First-principles data

Formula; Space group; Method; Mean atomic volume [A^3/atom]
BiGaRbH; P3m1, no. 156; r2SCAN+rVV10; 27.1
C26H26N2O3S; P1; r2SCAN+rVV10; 9.1
TiSc5As6; C2/m, no. 12; r2SCAN meta-GGA; 19.9
SnIrHo; P-62m, no. 189; r2SCAN meta-GGA; 20.7
Y4O4Te3; Amm2, no. 38; r2SCAN meta-GGA; 20.3
Ca2SnBi; P4/mmm; r2SCAN+rVV10; 28.9
Fr3CoH6; Fm-3m; r2SCAN meta-GGA; 19.0
Ta4MnS10; R3m, no. 160; r2SCAN+rVV10; 19.2
Pd5Ni2W; Pbam, no. 55; r2SCAN meta-GGA; 13.9
Ni12Fe3Si; P4/mmm, no. 123; r2SCAN meta-GGA; 10.8
C15H12ClN3O; P-1, no. 2; r2SCAN+rVV10; 9.6
Am2(C2O4)3·6H2O; P-1, no. 2; r2SCAN+rVV10; 10.0
Cu2FrIBr2; P2_1/m, no. 11; r2SCAN+rVV10; 30.4
CaK2P4O12; I-4, no. 82; r2SCAN meta-GGA; 14.1
CdTlKGeTe4; I222, no. 23; r2SCAN+rVV10; 31.9
InCrCl2F; P4/mmm; r2SCAN+U; 21.3
Ni14CuAl; Amm2; r2SCAN meta-GGA; 10.7
YNiCu2; Cmcm; r2SCAN meta-GGA; 15.5
Ir4HfMg3; P4/mmm, no. 123; r2SCAN meta-GGA; 15.3
CaAu2AlSi; I-4m2; r2SCAN meta-GGA; 19.7
Na3GaS3O12; R-3, no. 148; r2SCAN meta-GGA; 12.2
Ce6S5Cl; C2/m, no. 12; r2SCAN meta-GGA; 24.4
AlZn4Ni5; P4/mmm, no. 123; r2SCAN meta-GGA; 11.6
Fe5Ni4; I4/mmm; r2SCAN meta-GGA; 11.3